SiO2 (space group P3121) (+1.2% biaxial strain in the (0001) plane) was studied in DFT-LDA, where its εzz (z normal to the (0001) plane) equals -0.232 %.
Within GGA-PBE, ordered Ga0.25Al0.75Sb (space group R3m) (+1.5% (0001) biaxial strain) is found to have an εzz (z normal to the (0001) plane) of -0.722 %.